wurtzite GaN containing 8.33 at.% indium relative to total cations, (0001) film, +3% epitaxial strain, one Ga44In4N48 SQS supercell / r2SCAN (remark: not checked against measurements) / open-circuit LA velocity along c, v_L^D 7.48 km/s